First-principles data

When wurtzite aluminium antimonide is calculated with PBEsol (remark: doubtful), the static dielectric constant ε_0 is 13.0. Experiment gives AlSb (F-43m) a static permittivity of 11 (300 K).
When HfNbN2 (space group P-6m2, #187) (+2% uniaxial strain along [11-20]) is calculated with PBE, the atomic volume is 11.3 Å³/atom.
When Sn2CSi (space group R3m) (+1% biaxial strain in the (0001) plane) is calculated with PBE, the a is 3.960 Å, the c-axis lattice parameter is 19.63 Å, the volumetric mass density is 5.186 g/cm^3, the mean distance to the closest neighbouring atom is 2.180 Å, the minimum first-shell coordination distance d_min of Si is 1.897 Å and the distance from Si to its farthest first-shell neighbor is 1.897 Å.
We ran SevenNet-l3i5+D3(BJ) (machine-learned potential) on KAgN2O4 (space group Cm, #8) and found that its bulk modulus B is 17 GPa.